aluminum nitride (P6_3/mmc), uniaxially strained by +0.75% along [11-20]
functional: GW (G0W0@PBE)
computed band gap: 6.29 eV
experimental value: unstrained AlN (phase not stated): band gap = 6.2 eV (extrapolated to 0 K, Varshni fit)

perovskite yttrium chromite, under biaxial strain of -0.5% in the (001) plane
functional: WC
remark: not the ground state
largest atomic spin magnetic moment: 2.673 Bohr magnetons
experimental value: unstrained YCrO3 (Pnma): ordered moment = 2.96 μB (for Cr, 4.2 K)

GeS4Se4Sn2Ti (C2)
functional: r2SCAN
cell volume per atom: 28.6 Å³/atom

Nb-W-Mo compound NbWMo6 (Pmmm), uniaxially strained by +3.6% along [100]
functional: PBE
longest W bond length in the first coordination shell: 2.774 angstrom
mean strain normal to the load axis: -0.849 %